Q: What does r²SCAN+rVV10 give for an inhibitor layer of HCOOH (bound by HCOOH + OH* → CHO2* + H2O) on a-HfO2 with a surface OH coverage of 6.7 per nm² (grafting density 0.8 molecules/nm², 1.19 nm² simulation cell) (remark: one patch of a glass that a learned potential made)?
A: The mean length of the O-Hf bonds to the surface is 2.29 Å, the mean length of the C-Hf bonds to the surface is 2.64 Å, the mean Bader charge of a molecule's largest adsorbed fragment is -0.76 e and the change in the cell's dipole moment from the uninhibited surface (positive if its positive end points outward) is 0.14 e Å.